| Crystal | Symmetry | Theory | Remark | Highest optical phonon frequency at Γ [cm^-1] |
|---|---|---|---|---|
| ordered Cd0.5Hg0.5S | R3m | PBEsol | without LO-TO splitting | 291 |